Calculated properties

Compound  Symmetry  Case  Theory  Remark  Result
TiWNiSi3  Amm2, no. 38  -  MACE-MPA-0 (machine-learned potential)  doubtful: it relaxed to a cell whose proportions differ from the given one's by over 8%  V/N 13.6 Å³ per atom
Mn3IrCu2Al3  P-62m, no. 189  pressure: 12 GPa  PBEsol  -  V/N 12.4 Å³ per atom
Ni5Ag3In4  P3m1, no. 156  -  r2SCAN-L  -  V/N 15.7 Å³ per atom
CdHg2Zn2S5  R3m  -  SevenNet-l3i5 (machine-learned potential)  -  V/N 24.1 Å³ per atom
La4Cd4SiGe3  C2, no. 5  -  SG4  -  theoretical E_gap 0.00 eV
Ti2CSb  P63/mmc  -  RPA@r2SCAN  -  ΔEf -0.76 eV/atom
TiMo2S2Se4  P3m1  -3% uniaxial strain along [1-100]  r2SCAN+rVV10  -  average DOS within approximately ±0.2 eV of the Fermi level 0.227 states/eV per atom
BaSrMg2Ag2  Fmm2, no. 42  -  PBEsol  -  theoretical E_gap 0.00 eV
Rb2PbTe2  Ibam, no. 72  (001)-plane biaxial strain: -0.75%  r2SCAN  doubtful  effective mass of electrons 0.91 m0
Zr2Ti3Ge4  P21/c, no. 14  -  MS-PBEl  -  theoretical E_gap 0.00 eV
BaCuNiF6  C2  -  MS2  -  theoretical E_gap 1.47 eV
Mg4CdHgTe6  P1  -  HSE06  -  V/N 34.2 Å³ per atom
Ta2Mo3  I4/mmm, no. 139  -  HSEsol  -  bulk modulus 266 GPa
LiAg2InCl6  R3  -  PET-MAD-S 1.6 (machine-learned potential)  -  ΔEf -1.22 eV/atom
YTiNi  Pnma  -  r2SCAN+rVV10  -  V/N 18.8 Å³ per atom
Cd2MgSSe2  P-3m1, no. 164  -  r2SCAN  -  direction-averaged hole mass mh (harmonic mean) 0.495 m0; median photon energy hν for optical transitions 5.159 eV